Simulation summary

At the HSE06 on r2SCAN geometries level, an O atom (neighbours Ga at 1.83 Å (which has 4 O), Ga at 1.88 Å (4 O), Ga at 1.99 Å (6 O); 2.36 Å from the defect) at interstitial H (charge -1; as H on metal; nearest metals Zn at 1.6 Å, Ga at 1.7 Å, Ga at 3.0 Å, Ga at 3.1 Å and Ga at 3.6 Å) in amorphous gallium zinc oxide with an atomic Ga:Zn ratio of 5:1 (remark: such values missed their lab check; a learned potential made the glass; usually not the lowest form at this charge) shows a ¹⁷O C_Q of 6.53 MHz and an EFG tensor asymmetry of 0.49. According to binary-encounter-Bethe (BEB) theory on G0W0 levels//ωB97X-D3(BJ), gaseous Mo(acac)3 (name: tris(acetylacetonato)molybdenum) (remark: not checked against measurements) has a total electron-impact ionization cross section Q_ion(50 eV) of 52.1 Å², a total electron-impact ionization cross section Q_ion(70 eV) of 55.6 Å², a total electron-impact ionization cross section Q_ion(100 eV) of 54.7 Å², a total electron-impact ionization cross section Q_ion(200 eV) of 44.2 Å², a total electron-impact ionization cross section Q_ion(500 eV) of 26.3 Å² and a total electron-impact ionization cross section Q_ion(1000 eV) of 16.1 Å². At the rev-vdW-DF2 level, interstitial N in the subsurface of Al/Rh-terminated RhAl(110) (1.3 N atoms/nm², most stable site up to 2.15 Å deep) shows a vertical position of N above the clean surface's outermost atoms of -0.94 Å, a distance from the nitrogen atom to its nearest aluminum neighbor of 1.86 Å, a distance from the nitrogen atom to its nearest rhodium neighbor of 2.12 Å and an AIM atomic charge q_N of -1.60 e. According to HSE06, interstitial C near the interface of SiO2 on 4H-SiC(1-100) (5.1 Å into the amorphous SiO2 from interface 2, bonded to 1 O + 1 Si at charge +2, bonded to 1 O + 2 Si at charge -2, Fermi level at the VBM of 4H-SiC, against graphite) (remark: one site in one model; includes a wider rearrangement of the stack; the defect moves or rebonds away from this site; not converged with the cell's size; not checked against measurements) has a defect formation energy in charge state +2 of 1.66 eV. At the PBE0-D3(BJ)//ωB97X-D3(BJ) level, the gas-phase dissociative ionization e⁻ + ScCp2H → ScCp2 + H⁺ + 2 e⁻ (remark: not checked against measurements) shows a thermochemical onset at 0 K of 16.36 eV. According to RPBE//rev-vdW-DF2, Hf(CpH)(NH2) adsorbed on Hf/N-terminated HfN(100) (remark: the same calculation in rev-vdW-DF2 missed its lab check) has a reaction energy to form it from solid hafnium and gaseous CH₄, NH₃ and H₂ of 5.26 eV. At the harmonic transition-state theory on rev-vdW-DF2 level, Ir(CH₂CHCH₂)* → Ir(CH₂CHCH)* + H* on Si-terminated IrSi(011) (b < a < c) with 15.3 Si nm⁻² preadsorbed (1.57 nm² cell) (remark: this method missed its lab check on clean surfaces' barriers; the surface itself rearranges; an adsorbed state may be short-lived; the layer is metastable) shows a log10(kf/s⁻¹) at 200 °C of -10.6, a log10(kf/s⁻¹) at 300 °C of -6.5 and a log10(kf/s⁻¹) at 400 °C of -3.6. According to LAK ΔSCF on r2SCAN geometries, a Ga atom (neighbours O at 1.89, 1.89, 1.91 and 1.99 Å; H at 1.86 Å; nearest metal In at 3.10 Å; 1.86 Å from the defect) at an O vacancy holding two H (charge +2; as one H on metal and a hydroxyl; the missing O was bonded to 3 In and 1 Ga; nearest metals Ga at 2.0 Å, In at 2.1 Å, In at 2.2 Å, In at 2.4 Å and In at 3.6 Å) in amorphous indium gallium oxide with an atomic In:Ga ratio of 3:1 (remark: not checked against measurements; a learned potential made the glass; without the cell's charged background, about 0.2 eV higher per unit of positive charge) has a Ga 2p BE shift vs. mean Ga BE of the defect-free film of 0.30 eV.